Computed values

When the reaction ZrCl4 → ZrCl3* + Cl* (dissociative adsorption) on bare β-Si3N4(0001) (1.50 nm² supercell) is calculated with HSE06-D3(BJ)//r²SCAN+rVV10 (remark: not checked against measurements), the binding energy of the reactant to the surface (negative if bound) is -6.50 eV and the ΔE from isolated reactants to the product in its lowest-energy configuration found is -6.91 eV.

We ran r²SCAN+rVV10 on the reaction O-H* + GaEt3 → O-GaEt2* + C2H6 (first ligand exchange) on amorphous InGaZnO4 with 6.9 OH per nm² (1.16 nm² cell) (remark: not checked against measurements; one patch of a glass that a learned potential made) and found that its binding energy of the reactant to the surface (negative if bound) is -1.58 eV, its energy of the separated products relative to the separated reactants is -2.32 eV, its overall reaction energy at the most favourable site found (isolated reactants → isolated products) is -2.37 eV, its ΔE_rxn from separated reactants to products still adsorbed on the surface is -2.66 eV and its desorption energy E_des of the gaseous product is 0.35 eV.

When the reaction TaCl5 → TaCl4* + Cl* (dissociative adsorption) on pristine Cu(111) surface (0.88 nm² surface cell) is calculated with RPBE//r²SCAN+rVV10 (remark: not checked against measurements), the E_ads of the unreacted molecule (negative = bound) is 0.91 eV, the energy change on going from the separated reactants to the product is 0.81 eV and the product energy referenced to the separated reactants, at the energetically preferred site found is 0.64 eV.

We ran RPBE//r²SCAN+rVV10 on the reaction Ti(OiPr)4 → Ti(OiPr)3* + OiPr* (dissociative adsorption) on bare monoclinic HfO₂(1̄11) (1.31 nm² surface cell) (remark: not checked against measurements) and found that its E_ads of the unreacted molecule (negative = bound) is -0.23 eV, its energy change on going from the separated reactants to the product is -0.05 eV and its product energy referenced to the separated reactants, at the energetically preferred site found is -0.02 eV.

We ran HSE06-D3(BJ)//r²SCAN+rVV10 with a CCSD(T) cluster correction on the etch step (*Ge)(*GeH)2GeH + I(g) → (*Ge)(*GeH)2Ge• + HI(g) (I• taking H) on Ge(110):H (1 H per top Ge) (1.36 nm² surface cell) (remark: not checked against measurements; without the halogen atom's spin-orbit coupling) and found that its adsorption energy ΔE_ads of the unreacted species (more negative = more strongly bound) is -0.44 eV and its energy of the separated products relative to the separated reactants is -0.14 eV.

We ran HSE06-D3(BJ)//r²SCAN+rVV10 on the reaction O-La(C5H5)2* + H2O → O-La(C5H5)(OH)* + CpH (co-reactant's ligand exchange; following O-H* + LaCp3 → O-La(C5H5)2* + CpH; the grafted La is bonded to two O and two OH of the surface) on α-cristobalite SiO₂(101) surface with 4.9 single silanol groups/nm² (1.63 nm² supercell) (remark: not checked against measurements) and found that its binding energy of the reactant to the surface (negative if bound) is -0.80 eV, its energy of the separated products relative to the separated reactants is 0.31 eV, its ΔE_rxn from separated reactants to products still adsorbed on the surface is -0.15 eV and its desorption energy E_des of the gaseous product is 0.46 eV.

When the reaction NH3 → NH2* + H* (dissociative adsorption) on bare monoclinic WO₃(001) (1.08 nm² surface cell) is calculated with rev-vdW-DF2//r²SCAN+rVV10 (remark: not checked against measurements), the E_ads of the unreacted molecule (negative = bound) is -1.41 eV, the energy change on going from the separated reactants to the product is 0.51 eV and the product energy referenced to the separated reactants, at the energetically preferred site found is 0.24 eV.

We ran HSE06-D3(BJ)//r²SCAN+rVV10 on the reaction OH* + tBuOH → OtBu* + H2O (surface group's replacement) on hydroxylated wurtzite ZnO(0001) (5.6 bridging OH nm⁻²) (1.08 nm² surface cell) (remark: not checked against measurements; the polar slab has an unscreened field) and found that its E_ads of the unreacted molecule (negative = bound) is -1.31 eV and its reaction energy from separated reactants to separated products, best site found is -0.23 eV.

When the reaction N-GaMe2* + N2H4 → N-GaMe(NHNH2)* + CH4 (co-reactant's ligand exchange; following N-H* + GaMe3 → N-GaMe2* + CH4; the grafted Ga is bonded to one N and one NH2 of the surface) on GaN(101̄0) slab whose top Ga atoms each carry one NH₂ and whose top N atoms each carry one H (0.99 nm² supercell) is calculated with r²SCAN+rVV10 (remark: not checked against measurements), the binding energy of the reactant to the surface (negative if bound) is -0.67 eV, the energy of the separated products relative to the separated reactants is -0.81 eV, the ΔE_rxn from separated reactants to products still adsorbed on the surface is -1.02 eV and the desorption energy E_des of the gaseous product is 0.21 eV.

We ran rev-vdW-DF2//r²SCAN+rVV10 on the reaction W(CO)6 → W(CO)5* + CO* (dissociative adsorption) on pristine Co(0001) surface (0.84 nm² surface cell) (remark: not checked against measurements) and found that its E_ads of the unreacted molecule (negative = bound) is -2.45 eV, its energy change on going from the separated reactants to the product is -2.56 eV and its product energy referenced to the separated reactants, at the energetically preferred site found is -2.78 eV.

We ran HSE06-D3(BJ)//r²SCAN+rVV10 on the etch step COF2(g) → COF (on 1 Al and 1 O) + F (on 1 Al), with the surface's O-Al parted (COF2 breaking its C-F bond) on bare a-Al₂O₃ (1.11 nm² surface cell) (remark: not checked against measurements; one patch of a glass that a learned potential made; the adsorbed state is a chemically bound adduct; the path starts from an adduct) and found that its adsorption energy ΔE_ads of the unreacted species (more negative = more strongly bound) is -1.67 eV.

When the reaction H2(g) + C2H5* → H* + C2H6(g) (exchange with a surface group; the molecule's H atom bonds to the surface group's C atom, and the rest of the molecule stays on the surface) at a surface In atom on H-terminated InN(0001) apart from the reaction site (θ_H = 0.75 ML, neighbouring In site occupied by H, cell area 1.30 nm²) is calculated with ωB97M-V//r²SCAN+rVV10 (remark: not checked against measurements), the E_ads of the unreacted molecule (negative = bound) is -0.22 eV, the overall reaction energy, from separated reactants to separated products is -0.15 eV, the reaction energy to the adsorbed product state, referenced to the separated reactants, before desorption is -0.64 eV and the E_des of the gaseous product is 0.50 eV.

When the ligand transfer F* + AlH(CH3)2 → H* + AlF(CH3)2, which hands H to a top In atom (originally bonded to 3 O and 3 F) on fluorinated bixbyite In2O3(111), with 3.4 F per nm² (1.78 nm² cell) is calculated with rev-vdW-DF2//r²SCAN+rVV10 (remark: not checked against measurements; the reagent may bind far more strongly at the surface's O), the adsorption energy E_ads prior to reaction, with negative values for exothermic adsorption is -2.13 eV.

When the reaction Zn(C2H5)2(g) → ZnC2H5* + C2H5* (dissociative adsorption; ZnC2H5 goes to the P atom and C2H5 to the In atom) at two top atoms that face each other across a trough (bare In and bare P) on bare (110) face of InP (1.47 nm² supercell) is calculated with r²SCAN+rVV10 (remark: not checked against measurements), the binding energy of the reactant to the surface (negative if bound) is -1.19 eV and the relative energy of the product (non-interacting reactants taken as zero) is -1.13 eV.

We ran r²SCAN+rVV10 on the reaction AlCl3(g) + NH2* → NH(AlCl2)* + HCl(g) (exchange with a surface group; the two bonds swap partners) at a surface Al atom on otherwise adsorbate-free AlN(101̄0) (adsorbate on an adjacent N: H, cell area: 1.23 nm²) (remark: not checked against measurements) and found that its binding energy of the reactant to the surface (negative if bound) is -3.31 eV and its energy of the separated products relative to the separated reactants is -1.74 eV.

When the etch step (*Ge)(*Si)GeF2 + HF(g) → (*Ge)GeF3 + *SiH (HF breaking the Ge-Si back bond; once the site has reacted with 1 F2) on (2×1) Si₀.₅Ge₀.₅(100) with one fluorine atom chemisorbed on each atom of the surface dimers (the Ge whose 2.40 Å bond is severed, initially bonded to F (1.72, 1.78 Å), Si (2.40 Å) and Ge (2.43 Å), simulation cell of 1.22 nm²) is calculated with RPBE//r²SCAN+rVV10 (remark: not checked against measurements; one random arrangement of the alloy), the adsorption energy ΔE_ads of the unreacted species (more negative = more strongly bound) is -0.03 eV and the E_rxn (product minus isolated reactants) is 0.14 eV.

When the reaction Si(SiH3)4(g) + H* → Si(SiH3)3* + SiH4(g) (exchange with a surface group; the two bonds swap partners) at a surface Si atom on hydrogen-terminated Si(110) surface (1.25 nm² supercell) is calculated with HSE06-D3(BJ)//r²SCAN+rVV10 (remark: not checked against measurements), the binding energy of the reactant to the surface (negative if bound) is -0.53 eV and the energy of the separated products relative to the separated reactants is -0.52 eV.

We ran HSE06-D3(BJ)//r²SCAN+rVV10 on the ligand transfer Cl* + CF3COOH → CF3COO* + HCl, which hands CF3COO to a top Mg atom (originally bonded to 5 Cl) on (101̄4) surface of MgCl₂ (1.56 nm² surface cell) (remark: not checked against measurements) and found that its adsorption energy E_ads prior to reaction, with negative values for exothermic adsorption is -0.98 eV, its net reaction energy including product desorption, relative to the separated reactants is -0.04 eV, its reaction energy to the adsorbed products, referenced to the separated reactants, excluding desorption is -0.36 eV, its desorption energy (E_des) of the gas-phase product is 0.33 eV and its ΔEr between separated reactants and separated products, surface in its lowest-lying structure found is -0.01 eV.

When the reaction AsH3(g) → AsH2* + H* (dissociative adsorption; AsH2 goes to the In atom and H to the As atom) at two bonded surface atoms (bare In and bare As) on clean InAs(110) (1.57 nm² cell) is calculated with r²SCAN+rVV10 (remark: not checked against measurements), the E_ads of the unreacted molecule (negative = bound) is -0.59 eV and the energy change on going from the separated reactants to the product is -0.69 eV.

We ran r²SCAN+rVV10 on the ligand transfer F* + SiCl4 → Cl* + SiFCl3, which hands Cl to a top Mg atom (originally bonded to 5 F) on MgF2(110) (1.58 nm² cell) (remark: not checked against measurements) and found that its adsorption energy E_ads prior to reaction, with negative values for exothermic adsorption is -0.73 eV and its reaction energy to the adsorbed products, referenced to the separated reactants, excluding desorption is -0.42 eV.

When the reaction SnH4(g) → SnH3* + H* (dissociative adsorption; SnH3 goes to the Sn atom and H to the Ge atom) at the two atoms of one dimer (bare Ge and bare Sn) on Ge(001)-(2×1):H surface, apart from the reacting sites (2.56 nm² surface cell) is calculated with HSE06-D3(BJ)//r²SCAN+rVV10 (remark: not checked against measurements), the E_ads of the unreacted molecule (negative = bound) is -0.66 eV and the product energy referenced to the separated reactants, at the energetically preferred site found is -1.96 eV.